Relaxed structures from a DFT study of a free-standing 0.85 nm thick (01-12) film of Pt2Al3 (P-3m1); 12 atomic layers

They can include metastable forms, forms that only their symmetry keeps from distorting, and reference structures, such as a clean host or a free molecule. Many lattices were held, and may come from another functional.

A film (12 Al and 8 Pt atoms), relaxed in PBEsol:
20
Lattice="4.2083 0 0 0 8.9475 0 0 0 21.5" pbc="T T F"
Al 0 3.088 7.38
Al 0 5.939 7.56
Pt 2.104 1.624 7.66
Pt 2.104 4.517 7.678
Al 0 0.262 7.822
Al 2.104 0.079 9.615
Al 2.104 6.013 9.653
Pt 0 7.501 9.661
Al 2.104 3.001 9.765
Pt 0 4.498 9.784
Pt 2.104 1.48 11.716
Al 0 2.977 11.735
Pt 2.104 7.425 11.839
Al 0 8.913 11.847
Al 0 5.899 11.885
Al 2.104 5.717 13.678
Pt 0 1.461 13.822
Pt 0 4.354 13.84
Al 2.104 0.04 13.94
Al 2.104 2.89 14.12

A film (12 Al and 8 Pt atoms), relaxed in r2SCAN:
20
Lattice="4.2083 0 0 0 8.9475 0 0 0 21.5" pbc="T T F"
Al 0 3.093 7.379
Al 0 5.932 7.572
Pt 2.104 1.631 7.659
Pt 2.104 4.531 7.664
Al 0 0.286 7.837
Al 2.104 0.081 9.61
Al 2.104 6.021 9.636
Pt 0 7.514 9.656
Al 2.104 3.01 9.76
Pt 0 4.496 9.8
Pt 2.104 1.482 11.7
Al 0 2.968 11.74
Pt 2.104 7.412 11.844
Al 0 5.897 11.89
Al 0 8.905 11.864
Al 2.104 5.693 13.663
Pt 0 1.447 13.836
Pt 0 4.348 13.841
Al 2.104 0.046 13.928
Al 2.104 2.886 14.121
